DFT results

PrAgSn (space group P63mc) by r2SCAN -> reflectance (λ = 450 nm) 45 %, reflectance (λ = 550 nm) 53 %, reflectance (λ = 633 nm) 56 %, reflectance (λ = 650 nm) 57 %
Cr₂MnCsO₈ (space group P-1) by r2SCAN+U -> formation energy from the elements -1.9 eV per atom